DFT results

Q: What does r2SCAN+rVV10//rev-vdW-DF2 give for the bond scission of adsorbed CH2C(O)CHC(O)O that gives CH2C(O)CHCO* and O* on rhodium (100) (remark: the same calculation in rev-vdW-DF2 missed its lab check)?
A: The activation energy (E_a) relative to the adsorbed reactant state is 1.35 eV.

Q: What does HSE06 give for Hf_Si–V_N in β-silicon nitride (energetically preferred configuration in each charge state) (remark: not checked against measurements)?
A: The lowest principal value of the elastic dipole tensor for q = -1, E_F = E_VBM (positive = expansive) is 10.0 eV, the intermediate principal value of the force dipole tensor (elastic dipole, positive for dilation of the crystal) in the -1 charge state, E_F at the valence band top is 13.0 eV and the highest principal component of the elastic dipole tensor, P_max (charge state -1, Fermi level at the valence band maximum, positive for expansion of the host) is 18.4 eV.

Task: estimate the RPBE ΔSCF on r2SCAN+rVV10 geometries result for a surface Pt atom (bonded to 9 Pt, and to Si of the adsorbate; 0.1 Å above the adsorbate-free surface's top heavy atom) beside reacted SiHCl3 (split into Cl3Si (on Pt) and H (on Pt)) on clean Pt(111) (adsorbed at an areal density of 0.94/nm²) (remark: its lab check passed, but had no case like this; other products may be lower).
Answer: Pt 4f7/2 core-level binding energy (CLBE, Fermi-level reference, aligned to one measured peak) 71.67 eV and XPS chemical shift of Pt 4f7/2 from the substrate component 0.61 eV

Task: estimate the ωB97M-V//ωB97X-D3(BJ) result for the gas-phase dissociative electron attachment e⁻ + As(NHMe)3 → As(NHMe)2 + NHMe⁻ (remark: not checked against measurements).
Answer: thermodynamic energy threshold E_thr at 0 K 2.36 eV

Task: estimate the r²SCAN result for a Zn atom (neighbours O at 2.00, 2.01 and 2.02 Å; H at 1.68 Å; nearest metal Zn at 3.05 Å; 1.68 Å from the defect) at two interstitial H from a split H2 (charge 0; as one H on metal and a hydroxyl; the metals nearest to either H are Zn at 1.7 Å, In at 2.1 Å, Zn at 2.5 Å, Zn at 2.5 Å and In at 2.7 Å) in InGaZnO4 quenched into the amorphous state at 270 K ps⁻¹ (remark: such values missed their lab check; a learned potential made the glass).
Answer: C_Q(⁶⁷Zn) -6.7 MHz and quadrupolar asymmetry 0.13

Task: estimate the r2SCAN+rVV10 result for SiH3(NMe2) adsorbed on α-quartz SiO2(10-10) with 7.6 vicinal silanols per nm² (non-dissociative adsorption, θ = 0.76 nm⁻²) (remark: this method missed its lab check).
Answer: adsorption energy (negative if bound) -0.76 eV

Task: estimate the r2SCAN+rVV10//rev-vdW-DF2 result for an adlayer of cod on Al/Cu-terminated θ-CuAl2(101) (1.41 nm² cell, cod: 1,5-cyclooctadiene) (remark: not checked against measurements; at best metastable in rev-vdW-DF2; a forced packing, past saturation).
Answer: average adsorption energy per adsorbate at a coverage of 4.3 nm⁻² (negative if bound) -0.10 eV

Task: estimate the r2SCAN with a full core hole result for an O atom (neighbours Ga at 1.89 Å (which has 4 O), Zn at 1.93 Å (3 O), Ga at 1.96 Å (5 O); 2.99 Å from the defect) at an O vacancy (charge 0; the missing O was bonded to 2 Ga and 1 Zn; nearest metals Ga at 1.5 Å, Ga at 1.6 Å, Zn at 1.9 Å, Ga at 3.5 Å and Zn at 3.5 Å) in a-InGaZnO (In:Ga:Zn = 1:3:2) (remark: such values missed their lab check; a learned potential made the glass).
Answer: O K-edge XANES onset shift (same atom, with defect minus without) -0.69 eV and defect-induced shift of the same atom's O K-edge absorption centroid 0.10 eV

Task: estimate the r²SCAN result for the B interstitial at the coincidence interface between tetragonal MoSi2(110) and N-terminated TaN(0001) (WC structure) (1 solute per 0.71 nm², 4:9 surface unit cell match, twist angle 0.1°, TaN strain 2.8% and 2.5%) (remark: not checked against measurements; an idealized interface, with no sites tried inside the TaN).
Answer: segregation energy for the energetically preferred site, interstitial solute in bulk MoSi2 as reference (negative = stable segregation) -2.65 eV

Task: estimate the r2SCAN+rVV10 on rev-vdW-DF2 geometries result for an ordered monolayer of the carboxylic acid C5H10O2 (R-COOH → RCOO* + ½ H2, R = butyl) on bare WC(0001), ending in W (remark: not checked against measurements; a small difference, which magnifies errors; at one density or more, a carboxylate has bent over, and binds through its carbon too).
Answer: reaction energy per additional molecule as coverage goes from 3.90 to 4.55 nm⁻² (negative if favourable) -2.4 eV and reaction energy per additional molecule as coverage goes from 4.55 to 5.47 nm⁻² (negative if favourable) -2.9 eV

Task: estimate the LAK on r2SCAN geometries result for an O atom (bonded to 2 In and 2 Zn; 3.42 Å from the defect) at an O vacancy with one H 3.3 Å away (charge -1; as H on metal; the missing O was bonded to 2 In and 2 Zn; the metals nearest to the vacant site are In at 1.6 Å, Zn at 1.8 Å, Zn at 2.0 Å, Zn at 2.3 Å and Zn at 3.6 Å) in amorphous In-Ga-Zn oxide (In:Ga:Zn = 5:1:6) (remark: such values missed their lab check; a learned potential made the glass; it may ionize in a larger cell; metals trap two of the electrons, and in HSE06 such forms are almost never as stable as charge +1).
Answer: electric quadrupole coupling constant C_Q of the O-17 nucleus 1.10 MHz

Task: estimate the r²SCAN result for an In atom (neighbours O at 2.16, 2.17, 2.22, 2.22, 2.26 and 2.28 Å; nearest metal Ga at 3.10 Å; 5.88 Å from the defect) at an O vacancy holding one H (charge 0; as H on metal; the missing O was bonded to 4 In; nearest metals In at 2.0 Å, In at 2.3 Å, In at 2.4 Å, Ga at 3.4 Å and Ga at 3.6 Å) in amorphous In-Ga oxide (In:Ga = 1:2) (remark: a learned potential made the glass; it may ionize in a larger cell; this form is never the stable one in HSE06).
Answer: s-orbital spin population in the atom's PAW sphere 0.008 electrons, spin-up minus spin-down p occupancy of the atom's PAW sphere 0.001 electrons and d-projected spin population within the atomic PAW sphere 0.000 electrons

Task: estimate the harmonic transition-state theory on rev-vdW-DF2 result for the reaction HCOOH* → HCOO* + H* on Ir(111) precovered with 3.1 acac per nm² (1.61 nm² cell, acac: acetylacetonate) (remark: this method missed its lab check on clean surfaces' barriers; the layer rearranges into a lower form than its reference; the layer has a lower arrangement that the search missed; counts from the reactant's rearranged layer; the top may be too high, as its layer is in a higher form than the reactant's; the search may have missed a lower arrangement of the layer).
Answer: log10(k_1/s⁻¹), forward step, T = 200 °C 4.3, log10(k_1/s⁻¹), forward step, T = 300 °C 5.5 and log10(k_1/s⁻¹), forward step, T = 400 °C 6.4

Task: estimate the r²SCAN result for ScN (scandium mononitride) (#225) (fully relaxed (111)[11-2] shear deformation) (remark: not checked against measurements; approximate; only a few wavevectors were tested).
Answer: Cauchy stress at the first lattice instability (soft-phonon type) 15.0 GPa and engineering shear strain at the onset of instability 9.2 %

Q: What does HSE06 give for V_O–V_Si in ZrSiO4 (zirconium orthosilicate) (#141) (charge -1, spin 1/2, about C1 symmetry, nucleus: Zr with 8 O at 1.92 to 2.38 Å, 4.51 Å from the atom with the most spin) (remark: this charge is never the stable one; the sign means little, as η is near 1)?
A: The ⁹¹Zr quadrupole coupling constant C_Q is 43.4 MHz and the η_EFG is 0.91.

Q: What does LAK with a full core hole on r2SCAN geometries give for an O atom (of a hydroxyl; neighbours In at 2.19 Å (which has 6 O), In at 2.22 Å (6 O), In at 2.25 Å (6 O); H at 1.012 Å; 1.01 Å from the defect) at interstitial H (charge +1; as a hydroxyl; nearest metals In at 2.6 Å, In at 2.7 Å, In at 2.8 Å, In at 2.9 Å and In at 3.0 Å) in indium zinc oxide (amorphous, 2 In per 1 Zn) (spectrum broadened by 1 eV, photon energies calibrated using the experimental ZnO peak) (remark: not checked against measurements; a learned potential made the glass)?
A: The X-ray absorption cross-section σ at O K-edge peak 1 of 2 is 0.75 Mb and the O K-edge XAS peak cross-section (peak 2 of 2) is 1.24 Mb.